DFT results

crystal  symmetry  case  functional  calculated bandgap [eV]
zinc nitride ZnN₆  No. 14  +1% biaxial strain in the (100) plane  r²SCAN+D3(BJ)  3.85